First-principles data

We ran HISS on an O vacancy with added S near the interface of amorphous HfO2 on amorphous In2O3 (1.0 Å into the amorphous HfO2 from interface 1) (remark: one site in one model; one charge is only metastable; the same calculation in HSE06 missed its lab check) and found that its transition level above valence band of amorphous In2O3 (+2/+1) is 3.45 eV.